{"formula": "F on N's site with added H near the interface of Si3N4 on the polar faces of GaN", "case": "Ga-face GaN(0001)/Si3N4, interface no. 1, 1.2 Å on the GaN side", "xc": "HSE06", "remark": "one site in one model; one charge is only metastable; includes a wider rearrangement of the stack; its rebonding leaves an atom further out short of a bond; this method missed its lab check", "thermodynamic charge transition level ε(+1/0) referenced to the GaN valence band maximum [eV]": 4.29, "thermodynamic charge transition level ε(+1/-1) referenced to the GaN valence band maximum [eV]": 3.71}
{"formula": "hydroxylated bixbyite In2O3 (111) surface at a bridging-OH density of 3.4 nm⁻²", "case": "etch step *In + *OH + HF(g) + NH3(g) → *In-F + H2O(g) + NH3(g) (HF turning OH into H2O, with NH3 as the proton's relay), 1.78 nm² supercell", "xc": "r2SCAN+rVV10", "remark": "the saddle covers only a later part of the step", "vibrational zero-point correction to ΔE‡ with respect to the pre-reaction adsorption complex [eV]": -0.04, "ΔZPE (separated reactants → TS) [eV]": 0.14}
{"formula": "the aqueous cleavage of the Ge-Ge bond of Ge(OH)-Ge at a corner of a ten-atom cage cut from germanium and capped with H, as on a (111) face (a cluster model of germanium) by water", "case": "3 further explicit waters, in pure water, associative path", "xc": "r2SCAN-D4/SMD//B3LYP-D4", "remark": "this method missed its lab check; in ωB97M-V/SMD it lies below a neighboring minimum, so is no barrier from that side", "free energy of activation from the separated reactants to the first transition state at 25 °C (Ge–O bond formation with 2 hydrogen transfers) [kJ mol⁻¹]": 108.8, "TS3 free energy referenced to the free reactants (H transfer, 25 °C) [kJ mol⁻¹]": 119.2, "Gibbs free energy of the fourth transition state (H transfer) relative to the separated reactants at 25 °C [kJ mol⁻¹]": 120.5}
{"formula": "zinc-blende SiGe", "sg": "F-43m", "case": "Mn on Si's site, an ordered alloy, charge -2, spin 5/2, about Td symmetry", "xc": "PBEsol on HSE06 geometries", "sum of Ge atomic spin populations [electrons]": 0.42, "sum of Mn atomic spin populations [electrons]": 4.12, "sum of Si atomic spin populations [electrons]": 0.46}
{"formula": "a-InGaO (In:Ga = 1:5)", "case": "Ga atom (bonded to 4 O; 3.84 Å from the defect) at an O vacancy holding one H (charge -1; as H on metal; the missing O was bonded to 1 In and 2 Ga; nearest metals Ga at 1.3 Å, Ga at 1.8 Å, In at 2.4 Å, Ga at 3.1 Å and Ga at 3.6 Å)", "xc": "r2SCAN", "remark": "such values missed their lab check; a learned potential made the glass; the structure isn't a minimum in HSE06; it may ionize in a larger cell; metals trap two of the electrons, and in HSE06 such forms are almost never as stable as charge +1", "nuclear quadrupole coupling constant C_Q of ⁷¹Ga [MHz]": -19.0, "asymmetry parameter of the nuclear quadrupole interaction": 0.47}
{"formula": "SiO2(101) (α-cristobalite, 4.9 single silanols/nm²)", "case": "band of the Hf-O stretch of OH bonded to Hf (mixed with the Hf-O stretch of O bonded to Hf and Si; the lower in wavenumber of 2 such; one mode per cell) at the reacting site after the step Hf-O-H* + SiH(NMe2)3 → Hf-O-SiH(NMe2)2* + HNMe2 (earlier: HfCl4 binds at O-H and loses Cl as HCl, then H2O replaces the grafted group's Cl with OH, releasing HCl (three times)), 1.6 nm² supercell", "xc": "r2SCAN+rVV10", "remark": "not checked against measurements; the product may have lower forms; less sure, as it couples to atoms that were held", "infrared band strength per cell for out-of-plane polarisation [km/mol]": 12}
{"formula": "hafnon (hafnium orthosilicate)", "case": "N_O–Si_Hf center, q = +1", "xc": "r2SCAN", "remark": "such values missed their lab check", "ΔEB(O 1s) w.r.t. perfect bulk (initial-state approx., 1 atom, 2.9 Å from defect center) [eV]": 0.20, "ΔEB(O 1s) w.r.t. perfect bulk (initial-state approx., 1 atom, 3.1 Å from defect center) [eV]": 0.96, "mean initial-state O 1s binding energy shift of 2 atoms at 3.3 Å from the defect centre, relative to the pristine crystal [eV]": 0.08}
{"formula": "rutile titania", "case": "Pd_Ti center, charge 0, atom: O with 2 Ti at 1.94 to 1.97 Å and 1 Pd at 1.99 Å, 2.0 Å from the defect", "xc": "r2SCAN ΔSCF", "remark": "such values missed their lab check", "O 1s binding energy shift with respect to the pristine bulk [eV]": 0.16, "initial-state component of the oxygen 1s XPS chemical shift, referenced to the defect-free host [eV]": 0.39, "final-state term of the O 1s CLS (referenced to the defect-free bulk) [eV]": -0.23}
{"formula": "reaction 2 WOF4(g) + 3/4 Si2H6(g) → W(s) + WO2F2(g) + 3/2 SiF4(g) + 9/4 H2(g)", "xc": "ωB97M-V with measured sublimation enthalpies", "remark": "this method missed its lab check", "enthalpy of reaction at 298 K [eV]": -5.64}
{"formula": "Nb (niobium metal)", "sg": "Im-3m, No. 229", "case": "Ag hopping between interstitial positions", "xc": "PBEsol on r2SCAN geometries", "remark": "not checked against measurements", "highest saddle-point energy along the Ag diffusion path relative to bulk Ag [eV]": 4.56}
{"formula": "amorphous In-Ga-Zn-O (In:Ga:Zn = 4:1:1)", "case": "O atom (bonded to 1 In and 2 Ga; to 2 In and 2 Ga without the defect; 3.17 Å from the defect) at interstitial H (charge -1; as H on metal; nearest metals In at 1.8 Å, Zn at 2.0 Å, In at 2.6 Å, Ga at 3.0 Å and Ga at 3.2 Å)", "xc": "LAK on r2SCAN geometries", "remark": "such values missed their lab check; a learned potential made the glass; usually not the lowest form at this charge", "oxygen-17 quadrupolar coupling C_Q [MHz]": 4.36}
{"formula": "Ir(111), with a quarter layer of O in fcc hollows (2×2)", "case": "band of the skeletal bend at C bonded to three C and Ru (mixed with the Ru-C stretch of CH bonded to two C and Ru; the 4th highest in wavenumber of 4 such; one mode per cell) at the reacting site after the step Ru(EtCp)2 → C14H17Ru* + H* (Ru(EtCp)2 dissociates at a C-H bond of an ethyl's CH3), 1.0 nm² cell", "xc": "rev-vdW-DF2", "remark": "not checked against measurements; the product may have lower forms", "infrared band strength per cell for out-of-plane polarisation [km/mol]": 0.2}